Calculated properties

According to DFT (r2SCAN), KNa$_2$LaI$_6$ in R3 has an incompressibility of 13 GPa. According to PET-OMat-S (machine-learned potential), InGa$_3$AsPSb$_2$ in I2$_1$2$_1$2$_1$ has an incompressibility of 50 GPa.